Crystal	Symmetry	Theory	Shear modulus [GPa]	Young modulus [GPa]
monoclinic LiMn5N6	C2/m	r²SCAN	130	323
trigonal IrTe2	P-3m1	r2SCAN+D4	26	69
monoclinic CoNiSi2	P21	GGA-PBEsol	96	253
monoclinic CdGa2Se4	Pc	r2SCAN+rVV10	21	54
orthorhombic AlZr6N4	Cmcm	r²SCAN	113	282
tetragonal Sc27GeN24	P4/mmm	r²SCAN	141	336
hexagonal Co3PtN	P63/mmc	r²SCAN	63	173
hexagonal Nb2FeAl3	P63/mmc	r²SCAN	110	268